BEEF-vdW run on Al2Si2S3O3 (P1) finished: mean electron mass = 0.58 m_e
HSE06 run on Nb3S4 (P6_3/m), substitutional tellurium impurity at the sulfur site (6-fold site), 1 out of 16 finished: density of states within about 0.4 eV of the Fermi level = 0.325 states/eV per atom
HISS run on InCu3O2 (Cmce), (110) facet, 11.4 Å slab finished: ionization energy = 4.90 eV
N12 run on eta-uranium trioxide, (100) facet, 5.2 Å slab finished: ionization energy = 7.66 eV
PBEsol run on Mn3Fe3Ni4 (P4/mmm), (110) facet, 6.9 Å slab finished: net moment = 1.51 μB/atom
PBEsol run on TaPd2 (Immm), Ag substituting for Pd, 1 in 18 finished: substitution energy = 1.06 eV
WC run on Ti2Mo3 (C2/m), (100) facet, 6.3 Å slab (remark: doubtful: it includes the strain energy of another functional's geometry) finished: surface energy = 2.54 J/m2
HSE12s run on BaSn2Te3 (P-1), (010) facet, 14.0 Å slab (remark: doubtful: it includes the strain energy of another functional's geometry) finished: surface energy = 0.21 J/m2
vdW-DF-cx run on LaAuGa2 (R-3m), In substituting for Ga, 1 in 16 finished: density of states within about 0.4 eV of the Fermi level = 0.481 states/eV per atom
LDA run on InGa2B2P5 (R3m), (11-20) facet, 7.3 Å slab (remark: doubtful: it includes the strain energy of another functional's geometry) finished: surface energy = 0.64 J/m2
optB88-vdW run on Hf3RuCu2 (P4/mmm) finished: calculated band gap = 0.00 eV
r2SCAN run on Hf4Zr3ScAl12 (P1) finished: volume = 18.3 Å³/atom
HSE06 run on LuCo2Ge2 (I4/mmm), (100) facet, 5.8 Å slab (remark: doubtful: it includes the strain energy of another functional's geometry) finished: surface energy = 2.15 J/m2
WC run on Y6As5S (C2/m), substitutional scandium impurity at the yttrium site (site 2 of 2), 1 out of 18 finished: density of states within about 0.4 eV of the Fermi level = 0.184 states/eV per atom
HSE06 run on YScB4 (P6/mmm), substitutional zirconium impurity at the yttrium site, 1 out of 9 finished: substitution energy = -1.16 eV
GW (G₀W₀@PBEsol) run on SrCa2TeO6 (R-3), neutral antisite strontium on the calcium sublattice, 40-site supercell finished: calculated widest gap near the Fermi level = 5.538 eV, calculated gap between filled and empty levels = 5.538 eV